Task: estimate the rev-vdW-DF2 result for Hf(CH3)2(NH3)Cp2 adsorbed on Hf/N-terminated HfN(100) (remark: an adsorbate's ring lies on the surface, and has nearly left its metal).
Answer: Hf-H bond length within the adsorbate 2.25 Å and Hf-N bond length within the adsorbate 2.55 Å